{"formula": "α-cristobalite SiO2(101) at a hydroxyl coverage of 4.9 nm⁻² (one OH per silanol Si)", "case": "reaction O-Si(SiCl3)Cl2* + Me2NNH2 → O-Si(SiCl3)Cl(NHNMe2)* + HCl (co-reactant's ligand exchange; following O-H* + Si2Cl6 → O-Si(SiCl3)Cl2* + HCl; the grafted Si is bonded to one O of the surface; SiCl3 = trichlorosilyl), 1.63 nm² surface cell", "xc": "r2SCAN+rVV10", "pre-reaction HOMO level of the slab relative to E_vac [eV]": -7.78, "slab ε_LUMO referenced to the vacuum level (before reaction) [eV]": -1.76, "E_HOMO (slab, vs. vacuum, after reaction, any gas product removed) [eV]": -6.23, "E_LUMO of the reacted slab vs. vacuum (any gas-phase product removed) [eV]": -1.48}